Simulation summary

Al8PAs3Sb4 [C2], neutral F interstitial, 32-atom cell, from the pure elements by DFT (r2SCAN) -> formation energy -2.88 eV
SnRu6Hf5 [Immm, #71], Sc_Hf defect (site 2 of 3), dopant: Sc, 20% by DFT (r2SCAN) -> N(E) within ~0.4 eV of E_F 0.293 states/eV per atom
Cu2AgCo3(11-20) surface [P3m1, #156], 6.4 Å thick layer by hybrid DFT (HSE06) -> N(E) within ~0.2 eV of E_F 0.232 states/eV per atom, spin polarization near E_F -12.34 %
Hf3Te2 [I4/mmm, #139], Mg_Hf defect (13-fold site), on 1 of 15 sublattice sites by r2SCAN+rVV10 -> substitutional energy 0.94 eV
InPd2Ti2(100) surface [P4/mbm, #127], 11.0 Å thick layer by DFT (LDA) -> work function φ 3.81 eV
stannite ZnCu2GeTe4, Pt_Cu defect, on 1 of 10 sublattice sites by MACE-MPA-0 (machine-learned potential) -> substitutional energy 0.25 eV
Ca2CuO3 [Immm] by r2SCAN-L -> N(E) within ~0.4 eV of E_F 0.130 states/eV per atom
Hf2V2C3N [C2/m] by HISS+SOC -> N(E) within ~0.4 eV of E_F 0.235 states/eV per atom
Ni2Y7TeSe [Imm2, #44] by HISS -> computed band gap 0.00 eV
CoCrP [Pnma, #62] by TM -> N(E) within ~0.4 eV of E_F 0.872 states/eV per atom, spin polarization near E_F 40.47 %, maximum site-projected spin moment 1.641 μB
Cu4Si2Te3Se3 [P1, #1] by revPBE0 (remark: doubtful: it includes the strain energy of another functional's geometry) -> mixing energy relative to Cu2SiSe3 and Cu2SiTe3 in the Cc structure 16.48 meV per atom
orthorhombic CaGeO3 perovskite(001) surface, 10.5 Å thick layer by DFT (LDA) -> computed min. direct gap 1.662 eV
GaAl6N3P4 [R3m] by SCAN+rVV10 -> computed energy gap between occupied and unoccupied states 0.000 eV
Sn4TiSe10 [P-3m1, #164], Sb_Se defect (site 3 of 5), dopant: Sb, 2.5% by r2SCAN+D3(BJ) -> unit-cell edge length a 3.798 Å, cell parameter along the c axis 30.99 Å, average distance from the dopant site to its 3 nearest neighbors 2.706 Å, per-atom volume change ΔV/V_0 0.968 %
InAlB4N6 [P3m1], Ga substituting for Al, 1 in 4 by DFT (PBEsol) -> substitutional energy 1.88 eV
PdMg2 [I4_1/amd, #141], neutral V_Mg defect (6-fold site), 48-site supercell by DFT (r2SCAN) -> N(E) within ~0.4 eV of E_F 0.372 states/eV per atom
MgPbSSe [P-6m2] by DFT (PBEsol) -> bulk modulus B_0 61 GPa
Ru3CoAl4 [P4/mmm], Fe substituting for Co, 1 in 4 by hybrid DFT (HSE06) -> substitutional energy 1.42 eV
In5NiPd6 [Immm, #71] by DFT (PBEsol) -> N(E) within ~0.4 eV of E_F 0.522 states/eV per atom, Voigt–Reuss–Hill shear modulus 26.66 GPa, aggregate Young's modulus Y (VRH) 75.23 GPa, Poisson's ratio from the Hill-averaged bulk and shear moduli 0.411, polycrystalline longitudinal sound velocity 4.048 km s⁻¹, polycrystalline transverse sound velocity 1.576 km s⁻¹
MoW6 [C2/m, #12] by EAM (force field) -> average volume per atom 15.9 Å³ per atom
Cu3SrO4 [Cmmm, #65], Ag_Cu defect (site 1 of 2), on 1 of 12 sublattice sites by DFT (PBEsol) -> substitutional energy 1.06 eV
CuIrZr(100) surface [Cmcm, #63], 4.2 Å thick layer by HSE03 (remark: doubtful: it includes the strain energy of another functional's geometry) -> surface energy γ 2.01 J m⁻²
Al5NbTi4 [Cm, #8], Si_Al defect (next to 6 Al, 2 Nb and 4 Ti), on 1 of 15 sublattice sites by DFT (PBEsol) -> substitutional energy -0.17 eV
CdGePAs(010) surface [Cc, #9], 12.4 Å thick layer by DFT (PBEsol) -> computed band gap 0.72 eV
Mo4WNb [Cmm2, #35] by HSE12s+SOC -> N(E) within ~0.2 eV of E_F 0.397 states/eV per atom
BiSr4Te3 [Pm-3m, #221], S_Te defect, on 1 of 12 sublattice sites by hybrid DFT (HSE06) -> substitutional energy -0.32 eV
Au8InSn2 [C2/m] by DFT (LDA) -> N(E) within ~0.4 eV of E_F 0.330 states/eV per atom
IrZrHf2N(110) surface [Cmcm, #63], 9.3 Å thick layer by hybrid DFT (HSE06) -> work function φ 3.51 eV
NiPtIr2La6 [R3, #146], neutral H_i defect, 30-atom host supercell, chemical potentials taken from the elemental phases by DFT (r2SCAN) -> formation energy -0.68 eV
InPtMg(100) surface [I4mm, #107], 12.1 Å thick layer by DFT (r2SCAN) -> N(E) within ~0.2 eV of E_F 0.265 states/eV per atom
Cd4MgSe5(100) surface [I-4, #82], 9.6 Å thick layer by hybrid DFT (HSE06) -> computed min. direct gap 1.716 eV
MgAgP [F-43m] by PET-OMat-S (machine-learned potential) -> average volume per atom 19.2 Å³ per atom